Computed values

RPBE gives Ca2AuAlO4 (space group P4/mmm) a calculated band-gap energy of 0.0 eV.